## hydroxylated α-Al2O3(0001) surface with 15.3 bridging OH groups per nm², band of the O-H stretch of hydrogen-bonded OH bonded to two Al (the 4th highest in wavenumber of 4 such; one mode per cell) at the reacting site before the step O-H* + O-MoF5* → (O)2MoF4* + HF (earlier: MoF6 binds at O-H and loses F as HF), supercell cross-section 1.4 nm²
r2SCAN+rVV10 results
remark: not checked against measurements
infrared intensity I_⊥ (per cell, field perpendicular to the surface plane): 0.2 km/mol

## rhombohedral CaMo6S8 (calcium molybdenum sulfide) (No. 148), r²SCAN geometry
DFT-HSE06 results
G/A (ballistic) across (0001): 0.190 ×10¹⁵ S/m²
G/A (ballistic) across (10-10): 0.163 ×10¹⁵ S/m²
G/A (ballistic) across (11-20): 0.162 ×10¹⁵ S/m²
G/A (ballistic) across (10-11): 0.180 ×10¹⁵ S/m²

## BN (F-43m), Si on B's site, in its lowest form at each charge
DFT-r2SCAN results
remark: not checked against measurements
lowest of the three principal elastic dipole components, charge -1, Fermi level pinned to the VBM (positive = lattice dilation): 15.1 eV
intermediate principal double-force moment of the defect (elastic dipole, positive = expansive), charge -1, Fermi level at the top of the valence band: 28.6 eV
largest principal value of the elastic dipole tensor in charge state -1 with the Fermi level at the VBM (positive for lattice expansion): 32.6 eV

## non-crystalline In–Ga–Zn oxide with [In]:[Ga]:[Zn] = 4:1:1, O atom (bonded to 2 In, 1 Ga and 1 Zn; 2.36 Å from the defect) at interstitial H (charge -1; as H on metal; nearest metals In at 1.8 Å, In at 2.1 Å, Zn at 2.2 Å, Zn at 2.8 Å and Ga at 3.0 Å)
LAK on r2SCAN geometries results
remark: such values missed their lab check; a learned potential made the glass; the structure isn't a minimum in HSE06; usually not the lowest form at this charge
C_Q(¹⁷O): -1.92 MHz

## an isolated pair of neutral Br and Cd atoms, lowest electronic state found, head-on collision, by centre-of-mass energy
scalar-relativistic PBE0 results
remark: not checked against measurements
minimum interatomic separation R_min in a collision at 1000 eV: 0.661 Å
minimum interatomic separation R_min in a collision at 3000 eV: 0.4693 Å

## surface reaction NO(ads) → N(ads) + O(ads) on Ru(10-11)
RPBE//rev-vdW-DF2 results
barrier height from the adsorbed reactant to the transition state: 0.16 eV

## rock-salt AlN co-doped with 16.7 at.% Zn and 16.7 at.% Ti (cation basis), fully relaxed Al32Zn8Ti8N48 supercell, one special quasi-random structure
r2SCAN+rVV10 results
ECN of Al: 5.9
average bond length of Al: 2.038 Å
ECN of Ti: 5.7
average bond length of Ti: 2.052 Å
ECN of Zn: 5.9
average bond length of Zn: 2.133 Å

## HfCp2Cl2 adsorbed on bare W(110), molecular adsorbate, areal density 0.88 nm⁻²
vdW-DF2 results
remark: the same calculation in r2SCAN+rVV10 missed its lab check; at best metastable, as a reacted form is lower in r2SCAN+rVV10
adsorption energy E_ads (negative = exothermic): -0.72 eV

## gaseous Ge(NH2)4, name: tetraaminogermane
binary-encounter-Bethe (BEB) theory on Hartree-Fock orbitals with an ωB97M-V threshold results
remark: not checked against measurements
total EI cross section (10 eV): 0.186 Å²
total EI cross section (12 eV): 0.776 Å²
total EI cross section (15 eV): 2.07 Å²
total EI cross section (20 eV): 4.74 Å²
total EI cross section (30 eV): 8.88 Å²
total EI cross section (50 eV): 12.5 Å²

## elementary step IrH(CO)2* + * → IrH(CO)* + CO* on Ir(111)
rev-vdW-DF2 results
breaking Ir-C bond distance at the TS: 2.51 Å
magnitude of the imaginary vibrational wavenumber at the saddle point, slab kept rigid: 73 1/cm
net QTAIM charge on the adsorbate in the transition state: -0.10 e
zero-point energy correction to the forward activation energy: -0.02 eV

## a-InGaZnO4 with a surface OH coverage of 6.9 per nm², reaction OH* + BuSH → SBu* + H2O (BuSH = butanethiol), simulation cell cross-section 1.16 nm²
optB88-vdW//r2SCAN+rVV10 results
remark: not checked against measurements; one patch of a glass that a learned potential made; the slab has a lower form
reaction energy to the adsorbed products, relative to the separated reactants: -0.72 eV
overall reaction energy, separated reactants to separated products: -0.59 eV
byproduct desorption energy, E_des: 0.14 eV

## β-trisilicon tetranitride, platinum atom occupying a silicon lattice site, charge -1, spin 1/2, about C1 symmetry, nucleus: Pt with 4 N at 1.97 to 2.12 Å, part of the defect and with the most spin
DFT-HSE06 results
remark: transition-metal guests' couplings missed their lab check; much of the isotropic part may be the PAW potential's error; the orbital term is left out, and may be large
¹⁹⁵Pt principal hyperfine coupling constant (smallest in magnitude): 113 MHz
principal component of A(¹⁹⁵Pt) with the middle absolute value: -705 MHz
largest-magnitude principal ¹⁹⁵Pt HFCC: -894 MHz
core-polarization part of the isotropic ¹⁹⁵Pt hyperfine coupling: -973 MHz

## free-standing (110) slab of polar orthorhombic (Pca21) Hf0.5Zr0.5O2 with 8 cation layers, [001] polar axis, layer-by-layer Hf/Zr ordering, biaxial strain ε = -1.5%, adsorbate-free
r2SCAN+rVV10 results
remark: not checked against measurements
layer-resolved ECoN averaged over both slab faces, cation layer 1 from the surface: 5.4
layer-resolved ECoN averaged over both slab faces, cation layer 2 from the surface: 6.65
layer-resolved ECoN averaged over both slab faces, cation layer 3 from the surface: 6.9
layer-resolved ECoN averaged over both slab faces, cation layer 4 from the surface: 6.8

## gas-phase reaction Ga(MeCp)3 → Ga(MeCp)2 + MeCp
a collision-limit estimate on r2SCAN-D4//PBE0-D3(BJ) results
remark: not checked against measurements
upper-bound log10 k(p→∞) at 200 °C, with k in s⁻¹: -3.8
upper-bound log10 k(p→∞) at 300 °C, with k in s⁻¹: 0.6
upper-bound log10 k(p→∞) at 400 °C, with k in s⁻¹: 3.6

## amorphous GaZnO_x (Ga/Zn = 5/1), Ga atom (bonded to 4 O at 1.80 to 1.92 Å), no defects, quench #1
LAK on r2SCAN geometries results
remark: such values missed their lab check; a learned potential made the glass
⁷¹Ga C_Q: 17.0 MHz

## the gas-phase dissociative electron attachment e⁻ + RhCp(CO)(NCMe) → Rh(CO)(NCMe) + Cp⁻, NCMe: acetonitrile
B2GP-PLYP-D3(BJ)//ωB97X-D3(BJ) results
remark: not checked against measurements
thermochemical threshold at 0 K: 1.37 eV

## MoF6 adsorption complex on Si0.5Ge0.5(100)-(2x1) at an hydrogen coverage of one atom per dimer atom, coverage 0.82 per nm², reacted: split into MoF4 (on Si) and 2 × F (on Si), 2 Mo-F bonds opened
HSE06-D3//r2SCAN+rVV10 results
remark: not checked against measurements; one random arrangement of the alloy; other products may be lower
reactive adsorption energy from the gas (negative if exothermic): -2.48 eV

## adsorbed Co(CO)2 on the Si-terminated (111) surface of CoSi2 at a preadsorbed Si coverage of 16.1 atoms nm⁻², cell cross-section 1.12 nm^2
rev-vdW-DF2 results
d_min(Co–Si), adsorbate Co to surface Si: 2.26 Å
r(Co–C) within the adsorbate: 1.76 Å
r(C–O) within the adsorbate: 1.16 Å

## amorphous InZnO_x (In/Zn = 1/1), In atom (bonded to 5 O; 3.51 Å from the defect) at interstitial H (charge -1; as H on metal; nearest metals Zn at 1.7 Å, Zn at 1.8 Å, In at 2.2 Å, Zn at 3.3 Å and Zn at 3.3 Å)
LAK on r2SCAN geometries results
remark: such values missed their lab check, which had only other elements; a learned potential made the glass; usually not the lowest form at this charge; includes a lasting rearrangement of the glass
¹¹⁵In C_Q: 137 MHz

## gas-phase reaction [InBr]2 → 2 InBr
PBE0-D3(BJ) results
298 K dissociation enthalpy: 86.2 kJ/mol
reaction entropy at 298 K and 1 bar: 132 J/(mol K)

## a-SiO2 with a surface OH coverage of 4.1 per nm², reaction [C2H3O2]* + HfCp(NMe2)3 → NMe2* + [C2H3O2]Hf(C5H5)(NMe2)2 (HfCp(NMe2)3 = (cyclopentadienyl)tris(dimethylamido)hafnium) at a full inhibitor layer of acetic acid (bound by AcOH + OH* → C2H3O2* + H2O; 3.4 per nm²), less one molecule per cell,, simulation cell cross-section 1.45 nm²
ωB97M-V//r2SCAN+rVV10 results
remark: not checked against measurements; one patch of a glass that a learned potential made; the separated products may be too high; the slab has a lower form
overall reaction energy, separated reactants to separated products: -0.43 eV

## neutral V atom interacting with a neutral Cs atom in vacuum, classical trajectories on the repulsive branch of the lowest potential curve found, Cs impinging on stationary V, laboratory impact energy
scalar-relativistic r2SCAN results
remark: not checked against measurements
nuclear contribution to the stopping cross section at 361 eV: 688 eV Å²
nuclear contribution to the stopping cross section at 1083 eV: 1260 eV Å²
nuclear contribution to the stopping cross section at 3609 eV: 2160 eV Å²
nuclear contribution to the stopping cross section at 10827 eV: 3360 eV Å²

## orthorhombic LuPt intermetallic (No. 62), crystal structure from r²SCAN, cell edges b, c, a in order of increasing length
DFT-PBEsol results
average carrier speed at the Fermi level: 5.37 ×10⁵ m/s

## hexagonal MoP (molybdenum monophosphide) (No. 187), freestanding nanowire (growth direction [0001], diameter 0.76 nm), 10 atoms/cell, cell formula Mo5P5, 300 K, I ∥ wire axis
DFT-r2SCAN results
remark: not checked against measurements; magnetic here, unlike the bulk, perhaps spuriously; functionals differ widely on its moments; another spin state competes
ballistic conductance: 3.36 G₀
ballistic conductance per unit cross-sectional area: 0.574 ×10¹⁵ S/m²
(G_bal/A)/(G_bal/A)_bulk: 0.781
ratio of electrical conductivity to that of the bulk for a common constant relaxation time: 0.576
majority-spin ballistic conductance fraction G_maj/(G_maj + G_min): 55 %